Computed values

- tetrataenite (NiFe), Ta atom occupying a Fe lattice site, 1 in 16: DFT-PBEsol substitution energy -0.52 eV